Simulation summary

PET-MAD-S 1.6 (machine-learned potential) predicts that YScCuAg [P4mm, tetragonal] has a heat of formation of -0.27 eV per atom.
DFT-LDA predicts that Nb4ZrS9Te [P3m1, trigonal] (remark: doubtful: it includes the strain energy of another functional's geometry) has a heat of formation of -1.19 eV per atom.
DFT-LDA gives MgPb2SnTe4 [C2/m, monoclinic] a mean atomic volume of 30.2 A^3/atom.
r2SCAN meta-GGA gives YSc2Al2N5 [I4/mmm] a mh* (harmonic average over directions) of 0.356 mₑ.
MS2 gives Ba2SrSeO6 [Fm-3m, cubic] a heat of formation of -2.30 eV per atom.
DFT-LDA gives 3R-MoS2 [R3m] (+1% uniaxial strain along [0001]) a calculated min. direct gap of 1.690 eV.
r2SCAN+D3(BJ) predicts that Ta6Te3S [Amm2] (-2% uniaxial strain along [010]) has a mean atomic volume of 21.2 A^3/atom.
HSE06 hybrid DFT predicts that BaPb3O4 [I4mm] has a calculated min. direct gap of 3.191 eV.
AM05 gives ZnHfN2 [I-42d, tetragonal] an electron band mass of 0.60 mₑ.
r2SCAN meta-GGA predicts that AuRhS2 [R-3m, rhombohedral] has a frequency of the lowest Γ-point optical mode (negative values denote imaginary frequencies) of 84.46 cm^-1.
MEAM (force field) gives L12 TiCo3 [Pm-3m, cubic] ((110)-plane biaxial strain: +2.4%, cell clamped out of plane) a frequency of the lowest Γ-point optical mode (negative values denote imaginary frequencies) of 159.6 cm^-1.
HISS gives CoMo3 [Immm, orthorhombic] (+1% [001] uniaxial strain) a net spin moment of 0.58 Bohr magnetons per atom.